First-principles data

rhombohedral GdNiO3 (gadolinium nickelate) (R-3c) | DFT-r2SCAN | electronic DOS in a window of about ±0.2 eV centered on the Fermi energy 0.114 states/eV per atom | spin polarization around the Fermi energy 100 % | largest atomic spin magnetic moment 6.760 μB